When Mn3NF3 [Pm-3m, #221] is calculated with r2SCAN+U, the largest atomic moment is 4.26 μB, the magnetisation is 0.00 T and the lead of parallel spins over the best other order is -76 meV per magnetic atom. When Sc2SeS [R3m, #160] is calculated with DFT-r2SCAN, the shear modulus is 62 GPa and the Young's modulus is 154 GPa. When the (10-11) surface of AlB2-type HfB2 [P6/mmm] is calculated with PET-MAD, the adsorption energy of whole H2 by a learned potential, which relaxed the structures is -0.60 eV. We ran r2SCAN, from the Fermi surface on Hf3ZrC2 [R-3m, #166] and found that its mean plasma frequency is 3.51 eV. When Mg3Al2C2S2 [P-3m1, #164] is calculated with r2SCAN+rVV10, the density is 2.86 g/cm³, the energy above competing phases is 54 meV/atom and the cohesive energy is 4.65 eV/atom. We ran DFT-r2SCAN on Hf3ZrN4 [Pm-3m, #221] and found that its formation energy is -1.9 eV per atom. We ran DFT-r2SCAN on InNb2O6 [C2/m, #12] and found that its formation energy is -2.5 eV per atom. When PaCoPb [F-43m, #216] (temperature: 900, bands: hse06, carriers: holes, doping: 19) is calculated with strained cells' stresses (r2SCAN), the longitudinal modulus, as AMSET was given it is 184 GPa.